## Ni3Zn2Al [P4/mmm], (101) surface, 10.7 Å film
PBE results
D(E) averaged from about 0.2 eV below to about 0.2 eV above EF: 0.499 states/eV per atom

## rock-salt scandium antimonide [Fm-3m], (001) facet, film 8.8 angstroms in thickness
PBEsol results
D(E) averaged from about 0.2 eV below to about 0.2 eV above EF: 0.195 states/eV per atom

## rock-salt VC [Fm-3m]
r2SCAN results
D(E) averaged from about 0.2 eV below to about 0.2 eV above EF: 0.524 states/eV per atom
average electron speed at the Fermi level: 4.990 10⁵ m/s

## B2 HfRu, (110) facet, film 11.4 angstroms in thickness
PBE results
D(E) averaged from about 0.2 eV below to about 0.2 eV above EF: 0.579 states/eV per atom

## TiS2 (titanium disulfide) [P6_3/mmc]
PBE results
remark: doubtful
D(E) averaged from about 0.2 eV below to about 0.2 eV above EF: 0.290 states/eV per atom

## NbSSe [R3m]
vdW-DF-cx results
D(E) averaged from about 0.2 eV below to about 0.2 eV above EF: 0.907 states/eV per atom
average electron speed at the Fermi level: 2.273 10⁵ m/s

## ZrGe2 (zirconium digermanide) [Cmcm], (001) facet, film 7.5 angstroms in thickness
PBEsol results
remark: doubtful
D(E) averaged from about 0.2 eV below to about 0.2 eV above EF: 0.394 states/eV per atom

## AuIn4 [C2/m], (100) facet, film 9.2 angstroms in thickness
PBEsol results
D(E) averaged from about 0.2 eV below to about 0.2 eV above EF: 0.435 states/eV per atom